Simulation summary

Crystal & Method & Remark & Bond dissociation energy at 0 K [eV] \\
\hline
the gas-phase dissociation IrOBr3 → IrOBr2 + Br & B2GP-PLYP-D3(BJ)//ωB97X-D3(BJ) & not checked against measurements & 1.93 \\
the gas-phase dissociation CoClBr → CoBr + Cl & r2SCAN-D4//ωB97X-D3(BJ) & not checked against measurements & 4.29 \\